Calculated properties

dissociative attachment process e + TiOI2 → I⁻ + TiOI in the gas phase
functional: CCSD(T)//ωB97X-D3(BJ)
remark: not checked against measurements; some of this molecule's thresholds have a large triples correction
thermochemical threshold at 0 K: 0.23 eV

the gas-phase dissociative electron attachment e⁻ + YI3 → YI2 + I⁻
functional: B2GP-PLYP-D3(BJ)//ωB97X-D3(BJ)
remark: not checked against measurements
thermochemical threshold at 0 K: 0.93 eV

Zn on W's site in amorphous W2N, mean over sites
functional: PBEsol on r2SCAN geometries
remark: not checked against measurements; a learned potential made the glass
energy of substitution with Zn and W chemical potentials taken from the bulk elements: 0.26 eV

CCOH* → CCO* + H* on Cu(111)
functional: rev-vdW-DF2
remark: this method missed its lab check
forward activation barrier from the adsorbed reactant: 0.59 eV

bare α-Al2O3 (0001) substrate, surface Al atom (bonded to 3 O, and to O of the adsorbate; 0.2 Å above the adsorbate-free surface's top heavy atom) beside intact adsorbed N2O, surface coverage 0.73 nm⁻²
functional: r2SCAN on r2SCAN+rVV10 geometries
Bader atomic charge q(Al) in the electronic ground state: 2.47 e
atoms-in-molecules (AIM) charge on Al with the core vacancy present and its charge counted: 2.95 e

isolated slab with 3 metal-atom layers built from bulk ferroelectric Pca21 Hf0.5Zr0.5O2 in the (001) orientation, Ps along c, interleaved Hf and Zr atomic layers, nothing adsorbed
functional: r2SCAN on r2SCAN+rVV10 geometries
remark: not checked against measurements
parent-crystal ΔE vs. bulk monoclinic (P21/c): 55.3 meV per cation

reaction Ru(hfac)* + O* → Ru* + CF3C(O)2CHC(CF3)O* on Ru(0001), hfac: hexafluoroacetylacetonate
functional: RPBE//rev-vdW-DF2
remark: this method puts whole depositions too far uphill
ΔE of reaction with adsorbates at infinite separation: 0.79 eV

InGaZnO4 in the amorphous state, O atom (bonded to 1 In, 1 Ga and 2 Zn at 1.91 to 2.26 Å), defect-free quenched configuration #2
functional: r2SCAN with semicore states
remark: such values missed their lab check; a learned potential made the glass
C_Q (e²qQ/h) of ¹⁷O: -2.41 MHz

amorphous Si3N4 film surface with NH2 and NH site densities of 4.3 and 4.3 nm⁻², respectively, reaction [C2H3O2]* + Mo(PhEt)2 → [C2H3O2]Mo(PhEt)* + PhEt (Mo(PhEt)2 = bis(ethylbenzene)molybdenum) at a full inhibitor layer of acetic acid (bound by AcOH + NH2* → C2H3O2* + NH3; 4.3 per nm²), in-plane cell area 1.16 nm²
functional: HSE06-D3(BJ)//r2SCAN+rVV10
remark: not checked against measurements; crowded by its periodic images; from a constrained structure, not a true saddle; its edge-sharing tetrahedra may be unusually reactive; one patch of a glass that a learned potential made; the slab has a lower form; the top may be a constrained point on the way into the layer
activation barrier from the adsorbed state: 2.65 eV

gas-phase ion-pair formation e⁻ + SnMeCl3 → SnCl3⁻ + CH3⁺ + e⁻
functional: PBE0-D3(BJ)//ωB97X-D3(BJ)
remark: not checked against measurements
thermochemical threshold at 0 K: 8.80 eV

reaction 2 Ru(acac)2(CO)2(g) + 8 H2(g) + 3 SiH4(g) → Ru2Si3(s) + 10 C2H4(g) + 4 CO(g) + 8 H2O(g), acac: acetylacetonate
functional: CCSD(T) with measured sublimation enthalpies and rev-vdW-DF2's formation energy of the solid
ΔH(298 K) of reaction: -0.81 eV

TiN(111) having a complete layer of O at the next N positions with H on one O in three, as against amorphous SiO2 with 4.1 OH/nm², initial uptake of HfCl4 after the inhibitor bis(dimethylamino)dimethylsilane (100 Pa; a full layer wherever it stays), precursor gas at 10 Pa
functional: transition-state theory on rev-vdW-DF2//r2SCAN+rVV10 (no better than guessing on published processes)
remark: this method missed its lab check on sticking probabilities; first steps on ideal surfaces, not a film's selectivity; one patch of a glass that a learned potential made; the slab has a lower form; this approach missed its lab check on selectivity; uptake on SiO2 is rough; uptake on oxidised TiN is rough
log10(rate on oxidised TiN / rate on SiO2) at 150 °C: 1.6
log10(rate on oxidised TiN / rate on SiO2) at 250 °C: 2.2